Calculated properties

With r2SCAN, we obtain for Rh2SnAs (#11) a unscreened plasma energy of free electrons of 3.54 eV, a least unscreened plasma energy over polarisations of 2.50 eV, a lowest plasmon of 19.04 eV, a sunlight absorbed by an opaque piece of 47 %, a daylight through a 10 nm film of 23 % and a width of hyperbolic range of 0.00 eV.